DFT results

Within HSE06, the (11-1) surface of Ba2NdBiO6 [C2/m] (ending in O over NdBiO2, from the bulk band edges) (remark: 4f levels left out) is found to have an ionization potential (IP) of 6.0 eV.